First-principles data

With HSE06, we obtain for a near-interface As dangling bond back-bonded to three Ga atoms in HfO2/GaAs(110) (1.2 Å into the GaAs from interface 2, the lower (110) face of GaAs against HfO2, total charge +1, reaction: As-H + H in a bond of the channel → bare As + H2) (remark: one path at one site in one model; the bonds that change differ from those named; the H2 is bound to the site; a doubtful saddle; no saddle lies above both ends; a lower spin state wasn't relaxed; not checked against measurements) an ETS relative to isolated DB⁰ + H2(g) + h⁺ at the GaAs VBM of 0.77 eV.